Crystal  System  Theory  Remark  Result
C diffusion along the Σ3 (111)[1-10] symmetric tilt grain boundary in bcc Nb  -  r2SCAN meta-GGA  this method missed its lab check; a lower structure of the clean boundary exists  activation energy for diffusion along [1-10] (including any defect formation energy) 1.34 eV; activation energy for diffusion along [11-2] (including any defect formation energy) 1.39 eV; minimum activation energy over directions, referenced to bulk diffusion -0.05 eV; E<sub>a</sub>,gb(min) − E<sub>a</sub>,bulk + ΔE<sub>seg</sub> -0.58 eV
C diffusion along the coincidence interface of Rh(111) with Si-terminated 3C-SiC(111)  matched at 4:3 surface cells, rotated by 30°, SiC strained by 0.7% and 0.7%  DFT (PBEsol)  the same calculation in r2SCAN missed its lab check; an idealized interface  activation energy for diffusion along [-101] (including any defect formation energy) 1.59 eV; activation energy for diffusion along [1-21] (including any defect formation energy) 1.59 eV; minimum activation energy over directions, referenced to bulk diffusion -0.23 eV; E<sub>a</sub>,gb(min) − E<sub>a</sub>,bulk + ΔE<sub>seg</sub> -0.58 eV
Ru self-diffusion along the (11-21)[1-100] symmetric tilt grain boundary in hcp Ru  -  r2SCAN meta-GGA  this method missed its lab check  activation energy for diffusion along [1-100] (including any defect formation energy) 3.09 eV; activation energy for diffusion along [11-2-6] (including any defect formation energy) 3.20 eV; minimum activation energy over directions, referenced to bulk diffusion -2.18 eV
Fe diffusion along the Σ5 (210)[001] symmetric tilt grain boundary in fcc Cu  -  RPBE  the same calculation in r2SCAN missed its lab check; may depend on the cell's width  activation energy for diffusion along [001] (including any defect formation energy) 0.70 eV; activation energy for diffusion along [1-20] (including any defect formation energy) 0.72 eV; minimum activation energy over directions, referenced to bulk diffusion -1.06 eV; E<sub>a</sub>,gb(min) − E<sub>a</sub>,bulk + ΔE<sub>seg</sub> -1.08 eV
Se migration along the Σ5 (310)[001] symmetric tilt grain boundary in fcc Ag  -  r2SCAN meta-GGA  this method missed its lab check  activation energy for diffusion along [1-30] (including any defect formation energy) 0.83 eV
Au self-diffusion along the Σ7 (321)[-111] symmetric tilt grain boundary in fcc Au  -  DFT (PBEsol)  the same calculation in r2SCAN missed its lab check  activation energy for diffusion along [-111] (including any defect formation energy) 0.63 eV; activation energy for diffusion along [1-45] (including any defect formation energy) 0.81 eV
bulk diffusion of Ni in fcc Al  -  DFT (PBEsol)  the same calculation in r2SCAN missed its lab check  activation energy for diffusion (including any defect formation energy) 1.63 eV
B diffusion in bulk fcc Rh  -  DFT (PBEsol)  the same calculation in r2SCAN missed its lab check  activation energy for diffusion (including any defect formation energy) 2.31 eV